Computed values

crystal	symmetry	case	method	remark	result
BaZnS$_{2}$O$_{8}$	R$\bar{3}$, #148	-	r²SCAN+D4	-	static dielectric constant ε$_{0}$ 8.5
LaSF (lanthanum fluorosulfide)	P6$_{3}$/mmc, #194	-	DFT-r2SCAN	without LO-TO splitting	highest phonon wavenumber at q = 0 (without LO–TO splitting) 328 1/cm
GaAlP$_{2}$	R$\bar{3}$m, #166	(0001) biaxial strain, ε = +1%	SOGGA	-	E$_{strain}$ 2.128 meV/atom; average of the two in-plane principal stresses (tension taken as positive) 1.750 GPa
MgPt$_{5}$	Cmmm, #65	-	DFT (LDA)	doubtful: it includes the strain energy of another functional's geometry	formation energy from the elements -0.40 eV atom⁻¹
CoPtNiAl3	P4mm	-	vdW-DF3-opt2	-	average DOS within approximately ±0.2 eV of the Fermi level 0.485 states/eV per atom
La3LuS6	P3m1	-	DFT-r2SCAN	-	hole effective mass (harmonic mean over directions) 0.548 m0
LaCuAs2	R-3m	on the lattice of LaIrAs2	DFT-PBEsol	-	computed band gap E$_{g}$ 0.00 eV
RuAl$_{2}$	I4/mmm, #139	-0.75% strain applied along the [110] axis	GAM	without LO-TO splitting	highest phonon wavenumber at q = 0 (without LO–TO splitting) 461 1/cm
CsAgCaTe2	I-4m2	-	DFT-HSE06	-	computed band gap E$_{g}$ 2.57 eV
Ga2PbBr6	R3	-4.5% biaxial strain in the (0001) plane	HSE06+D3	-	volume per atom 33.1 Å³/atom
VIr2Zn	P4/mmm	+1% biaxial strain in the (001) plane	DFT-r2SCAN	without LO-TO splitting	highest phonon wavenumber at q = 0 (without LO–TO splitting) 297 1/cm
ScGe$_{2}$NbO$_{8}$	I$\bar{4}$m2, #119	-	DFT (LDA)	-	volume per atom 11.2 Å³/atom